Al(CH3)2F* → Al(CH3)F* + CH3* step on Al-terminated D0₂₃ ZrAl3(110) / RPBE//rev-vdW-DF2 (remark: this method puts whole depositions too far uphill) / Δ_rE for separately adsorbed species -0.15 eV
reaction Hf(N(CH3)2)(NH3)(Cp)* → Hf(NH3)(Cp)* + N(CH3)2* on Hf/N-terminated HfN(100) / r2SCAN+rVV10//rev-vdW-DF2 (remark: this method puts whole depositions too far uphill) / Δ_rE for separately adsorbed species 0.60 eV
the reaction CH3F* → CH3* + F* on Si-terminated Mo5Si3(110) / RPBE//rev-vdW-DF2 (remark: not checked against measurements) / Δ_rE for separately adsorbed species -1.70 eV
WO3 glass, reaction W-O + NH3 → W-NH2 + H-O of one molecule with one W-O bond, at one 1.7 Å bond picked as typical, with the attacked W bonded to 5 O, and the leaving O to 1 W / r2SCAN on r2SCAN+rVV10 geometries (remark: the same calculation in r2SCAN+rVV10 missed its lab check on reaction energies; a learned potential made the glass; its cells are open ones, with large voids; the search is unsure in glasses with a metal; the attacked bond doesn't fully break) / energy of reaction from the separated gas molecule and glass, negative when energetically favored -0.24 eV
SiH3CH3* → CH3* + SiH3* on tetragonal MoSi2(112) (Si-terminated) with 2.4 (CH3)3CN/nm² preadsorbed, 1.65 nm² cell / rev-vdW-DF2 (remark: not checked against measurements) / Δ_rE for separately adsorbed species -0.43 eV
surface reaction SiH3Cl* → SiH3* + Cl* over NiSi(111) (Ni/Si termination) at an iPr-amd coverage of 1.3 per nm², 1.54 nm² cell, iPr-amd: N,N'-diisopropylacetamidinate / rev-vdW-DF2 (remark: not checked against measurements; an adsorbed state may be short-lived) / Δ_rE for separately adsorbed species -1.11 eV
bare Cu2O(111), reaction WF6 → WF5* + F* (dissociative adsorption), 1.24 nm² cell / rev-vdW-DF2//r2SCAN+rVV10 (remark: not checked against measurements; other bonds change too) / reaction energy ΔE_r with respect to the isolated reactants -1.11 eV
elementary step CH3NHCH* → CH3NHC* + H* at the Co/Si-terminated (110) surface of CoSi2 / optB88-vdW//rev-vdW-DF2 (remark: not checked against measurements) / Δ_rE for separately adsorbed species 0.46 eV
(2×1)-reconstructed Si(100) carrying one F on every dimer atom, etch step (*Ge)(*Si)(*SiF)SiF + F(g) → (*Si)(*SiF)SiF2 + *Ge• (F• breaking the Si-Ge back bond, from the Si side; Ge in place of one of the site's Si neighbours), 1.18 nm² cell / HSE06-D3(BJ)//r2SCAN+rVV10 (remark: not checked against measurements; its electronic state is in doubt) / reaction energy referenced to the separated reactants -3.58 eV
Si0.5Ge0.5(100)-(2×1), with one Cl on each dimer atom, etch step (*Si)GeCl3 → *SiCl + GeCl2(g) (GeCl2 leaving; once the site has reacted with 2 Cl2), at the Ge that starts bonded to Cl at 2.18, Cl at 2.18, Cl at 2.20, Cl at 2.77 and Si at 2.53 Å, whose 2.18 Å bond breaks, whose 2.53 Å bond breaks, 1.22 nm² cell / RPBE//r2SCAN+rVV10 (remark: not checked against measurements; includes the strain of a crowded layer; may include the relief of strain in an etched pit; one random arrangement of the alloy; other bonds change too) / reaction energy to the adsorbed products, before desorption -1.59 eV
reaction N2H4* → 2 NH2* on Rh(211) precovered with 1.7 (MeCp) per nm², 1.78 nm² cell / rev-vdW-DF2 (remark: not checked against measurements; the layer has a lower arrangement that the search missed) / Δ_rE for separately adsorbed species -2.23 eV
otherwise clean Ge(111)-2x2 adatom structure, reaction H* + H* → H2(g) (recombinative desorption) at an adatom and the nearest rest atom (Ge-H and Sn-H), 1.66 nm² cell / rev-vdW-DF2//r2SCAN+rVV10 (remark: not checked against measurements) / reaction energy ΔE_r to the isolated products -0.22 eV / reaction energy to the adsorbed products, before desorption -0.24 eV / desorption energy of the gaseous product 0.02 eV
reaction RuCl4* + AlCl2* → AlCl3* + RuCl3* on the Al/Ru-terminated RuAl(110) surface / rev-vdW-DF2 (remark: this method puts whole depositions too far uphill) / Δ_rE for separately adsorbed species 0.29 eV
the reaction Al(acac)(CH3)2* → Al(CH3)2* + acac* on Cu(111), acac: acetylacetonate / RPBE//rev-vdW-DF2 (remark: this method puts whole depositions too far uphill) / Δ_rE for separately adsorbed species 1.97 eV
α-cristobalite SiO2(101) slab with 4.9 single Si–OH groups per square nanometer of surface, reaction O-Zr(NEtMe)3* → O-ZrH(NEtMe)2* + MeN=CHMe (β-hydride elimination; following O-H* + Zr(NEtMe)4 → O-Zr(NEtMe)3* + HNEtMe; the grafted Zr is bonded to one O and one OH of the surface), 1.63 nm² cell / rev-vdW-DF2//r2SCAN+rVV10 (remark: not checked against measurements) / reaction energy ΔE with the products at infinite separation 2.24 eV / reaction energy to the separated products, at the best site found 1.97 eV / reaction energy to the adsorbed products, before desorption 1.23 eV / desorption energy of the gas-phase product 1.01 eV
reaction of adsorbed Al(CH3)2Cl with adsorbed CuI to form adsorbed Al(CH3)2ClI and an adsorbed copper atom on Al/Cu-terminated θ-CuAl2(101) / RPBE//rev-vdW-DF2 (remark: this method puts whole depositions too far uphill) / Δ_rE for separately adsorbed species 0.26 eV